Computed values

## Si3Ge (P-4m2)
MACE-MPA-0 (machine-learned potential) results
ω_max(Γ) of the simulation cell: 397.1 cm⁻¹
ΔE_mix vs. Fd-3m Ge and Fd-3m Si: 13.41 meV atom⁻¹

## Rb3AgCr2O8 (P-3m1)
PBE results
ω_max(Γ) of the simulation cell: 950.0 cm⁻¹

## HfSnS4 (No. 10)
PET-OMat-S+D3(BJ) (machine-learned potential) results
ω_max(Γ) of the simulation cell: 327.1 cm⁻¹
enthalpy of mixing ΔH_mix from the P-3m1 end members HfS2 and SnS2: 55.75 meV atom⁻¹

## Mg2CdZnTeSO2 (No. 6)
SevenNet-0 (machine-learned potential) results
ω_max(Γ) of the simulation cell: 540.1 cm⁻¹

## Li2TaNbO6 (R3)
PBEsol results
ω_max(Γ) of the simulation cell: 892.0 cm⁻¹
enthalpy of mixing ΔH_mix from the R3c end members LiTaO3 and LiNbO3: 1.800 meV atom⁻¹

## InGa3P2Sb2 (No. 42)
PBEsol results
ω_max(Γ) of the simulation cell: 325.1 cm⁻¹
enthalpy of mixing ΔH_mix from the P-4m2 end members In2PSb and Ga2PSb: 8.49 meV atom⁻¹

## HfZrSi2O8 (No. 3)
PBEsol results
ω_max(Γ) of the simulation cell: 916.6 cm⁻¹

## zinc-blende ZnSe
PET-MAD-S 1.6 (machine-learned potential) results
ω_max(Γ) of the simulation cell: 210.9 cm⁻¹

## Ti2SnSiO8 (No. 119)
PBE results
ω_max(Γ) of the simulation cell: 888.5 cm⁻¹
harmonic mean of the directional hole effective masses: 1.455 m₀

## MgPbTi2O6 (No. 107)
MACE-MPA-0 (machine-learned potential) results
ω_max(Γ) of the simulation cell: 817.5 cm⁻¹

## CsKH2F4 (No. 97)
RPBE results
ω_max(Γ) of the simulation cell: 1622 cm⁻¹

## Al3GaP3As (No. 8)
PBEsol results
ω_max(Γ) of the simulation cell: 433.5 cm⁻¹
enthalpy of mixing ΔH_mix from the Cm end members Ga4P3As and Al4P3As: 5.970 meV atom⁻¹